Q: What does r²SCAN give for hexagonal Y<sub>3</sub>NiPt<sub>2</sub>Zn<sub>3</sub> (space group P-62m)?
A: The states at the Fermi level per eV per atom of its element (Y 4d) is 1.07, the states at the Fermi level per eV per atom of its element (Ni 3d) is 0.59, the states at the Fermi level per eV per atom of its element (Pt 5d) is 0.17 and the states at the Fermi level per eV per atom of its element (Zn 3d) is 0.009.

Q: What does r²SCAN give for cubic LaPd<sub>4</sub>Au (space group F-43m)?
A: The states at the Fermi level per eV per atom of its element (La 5d) is 0.36, the states at the Fermi level per eV per atom of its element (La 4f) is 0.036, the states at the Fermi level per eV per atom of its element (Pd 4d) is 0.54 and the states at the Fermi level per eV per atom of its element (Au 5d) is 0.066.

Task: estimate the r²SCAN result for CaCr2P2 (space group I4/mmm).
Answer: states at the Fermi level per eV per atom of its element (Ca 3d) 0.12, states at the Fermi level per eV per atom of its element (Cr 3d) 0.72 and states at the Fermi level per eV per atom of its element (P 3p) 0.22

Q: What does r²SCAN give for Ba2Pd6SnP (space group R-3m)?
A: The states at the Fermi level per eV per atom of its element (Ba 5d) is 0.33, the states at the Fermi level per eV per atom of its element (Pd 4d) is 0.26, the states at the Fermi level per eV per atom of its element (Sn 5s) is 0.021, the states at the Fermi level per eV per atom of its element (Sn 5p) is 0.99 and the states at the Fermi level per eV per atom of its element (P 3p) is 0.24.